First-principles data

We ran ωB97X-D3(BJ) on the gas-phase silylation Ta((CH3)3CN)(N(CH3)2)3 + SiH4 → Ta((CH3)3CN)(N(CH3)2)2(SiH3) + HN(CH3)2 and found that its reaction entropy at 298 K and 1 bar is 55.6 J/(mol K) and its zero-point contribution to the reaction enthalpy is 10.3 kJ/mol.
When the surface reaction Al(CH3)2_ads → Al(CH3)_ads + CH3_ads at the Al/Rh-terminated (110) surface of RhAl is calculated with optB88-vdW//rev-vdW-DF2 (remark: this method puts whole depositions too far uphill), the reaction energy (each species adsorbed separately) is -0.25 eV.
When slip by 1/2[1-10] on (111) in GaP (space group F-43m) (in the glide set) is calculated with PBEsol on r²SCAN geometries (remark: not checked against measurements), the unstable stacking fault energy (relaxed only along the normal) is 3941 mJ/m².
We ran r²SCAN+rVV10 on (0001)-oriented wurtzite Al0.67Sc0.33N between short-circuited titanium-terminated TiN(111) electrodes (8 cation planes thick, ordered alloy with zigzag chains of the rarer cation, rock-salt TiN strained to fit the film, abrupt single-domain model, with 1 N added for each outermost cation at its top interface, polarized away from the top interface, planes counted from the interface that the polarization points away from) (remark: not checked against measurements; the electrode is strained by up to 5.6%; an electrode reconstructed) and found that its out-of-plane polar cation-anion offset in cation plane 1 is 0.48 Å, its out-of-plane polar cation-anion offset in cation plane 2 is 0.48 Å, its out-of-plane polar cation-anion offset in cation plane 3 is 0.49 Å, its out-of-plane polar cation-anion offset in cation plane 4 is 0.49 Å, its out-of-plane polar cation-anion offset in cation plane 5 is 0.49 Å and its out-of-plane polar cation-anion offset in cation plane 6 is 0.49 Å.